cubic SnGe₇ (space group P-43m), point defect In_Ge by the study of a defect (r2SCAN, against HSE06's band edges) => defect formation energy E_f (E_F at midgap, most favorable chemical potentials) 0.35 eV
SrBiAlTiO6 (space group R3), interstitial Li by the study of a defect (r2SCAN, against HSE06's band edges, with one trapped carrier's self-interaction removed) => defect formation energy E_f (E_F at midgap, most favorable chemical potentials) 1.76 eV, Li_i formation energy (E_F at midgap, elemental Li reference) -0.67 eV
monoclinic Cu₂Ga₂TeS₃ (space group C2), point defect Zn_Cu by the study of a defect (r2SCAN, against HSE06's band edges) => defect formation energy E_f (E_F at midgap, most favorable chemical potentials) 0.45 eV
B5As3S3 (space group Pna21), Ge on As's site by the study of a defect (r2SCAN+rVV10, against HSE06's band edges, with one trapped carrier's self-interaction removed) => defect formation energy E_f (E_F at midgap, most favorable chemical potentials) 0.94 eV
Be4Sb2Te3 (space group I41/amd), interstitial H by the study of a defect (r2SCAN+rVV10, against HSE06's band edges) => defect formation energy E_f (E_F at midgap, most favorable chemical potentials) 1.55 eV
tetragonal BeSiAs₂ (space group P-4m2), point defect Hᵢ by the study of a defect (r2SCAN, against HSE06's band edges) => defect formation energy E_f (E_F at midgap, most favorable chemical potentials) 2.00 eV
Cu2GaAlTe4 (space group Pmn21), interstitial H by the study of a defect (r2SCAN+rVV10, against HSE06's band edges) => defect formation energy E_f (E_F at midgap, most favorable chemical potentials) 1.63 eV
tetragonal Ga₃BAs₄ (space group I-42m), point defect Hᵢ by the study of a defect (r2SCAN, against HSE06's band edges) => defect formation energy E_f (E_F at midgap, most favorable chemical potentials) 1.65 eV